| Formula | Case | Method | Remark | Result |
|---|---|---|---|---|
| a-SiO$_{2}$ with a surface OH coverage of 4.1 per nm² | reaction [C4H10O2Si]H* + RuO4 → [C4H10O2Si]ORuO2(OH)* at a full inhibitor layer of butyltrihydroxysilane (bound by Si(nBu)(OH)3 + H* → SiC4H11O2* + H2O; 2.8 per nm²), in-plane cell area 1.45 nm² | optB88-vdW//r2SCAN+rVV10 | not checked against measurements; one patch of a glass that a learned potential made; the slab has a lower form | transition-state energy (relative to the separated reactants) 0.64 eV; activation barrier (from the adsorbed state) 1.15 eV; reaction energy (from the separated reactants to the adsorbed products) -0.73 eV |
| a-Si$_{3}$N$_{4}$ surface bearing 4.3 NH$_{2}$ groups and 4.3 NH groups per nm² | reaction N-H* + Hf(MeCp)2Me2 → N-Hf(MeCp)2Me* + CH4 (Hf(MeCp)2Me2 = dimethylbis(methylcyclopentadienyl)hafnium) at a full inhibitor layer of acetic acid (bound by AcOH + NH2* → C2H3O2* + NH3; 4.3 per nm²), in-plane cell area 1.16 nm² | HSE06-D3(BJ)//r2SCAN+rVV10 | not checked against measurements; its edge-sharing tetrahedra may be unusually reactive; one patch of a glass that a learned potential made; the slab has a lower form | transition-state energy (relative to the separated reactants) 1.79 eV; activation barrier (from the adsorbed state) 2.77 eV; shift of the transition-state energy by the inhibitor (inhibited less uninhibited surface, each at its best site) 1.81 eV |
| a-Al$_{2}$O$_{3}$ with a surface OH coverage of 7.2 per nm² | reaction O-H* + Hf(NMe2)4 → O-Hf(NMe2)3* + HNMe2 (Hf(NMe2)4 = tetrakis(dimethylamido)hafnium) at a full inhibitor layer of ethanol (bound by EtOH + OH* → C2H5O* + H2O; 5.4 per nm²), in-plane cell area 1.11 nm² | r2SCAN+rVV10 | not checked against measurements; a surface atom is drawn up, over an unknown barrier; from a constrained structure, not a true saddle; one patch of a glass that a learned potential made; the slab has a lower form; the top may be a constrained point on the way into the layer | transition-state energy (relative to the separated reactants) 0.53 eV |
| a-HfO$_{2}$ with a surface OH coverage of 6.7 per nm² | reaction [C5H13O2Si]* + HfCp(NMe2)3 → NMe2* + [C5H13O2Si]Hf(C5H5)(NMe2)2* (HfCp(NMe2)3 = (cyclopentadienyl)tris(dimethylamido)hafnium) at a full inhibitor layer of trimethoxy(propyl)silane (bound by Si(nPr)(OMe)3 + H* → SiC5H13O2* + CH4O; 2.5 per nm²), in-plane cell area 1.19 nm² | optB88-vdW//r2SCAN+rVV10 | not checked against measurements; from a constrained structure, not a true saddle; one patch of a glass that a learned potential made | transition-state energy (relative to the separated reactants) 2.23 eV; activation barrier (from the adsorbed state) 3.16 eV |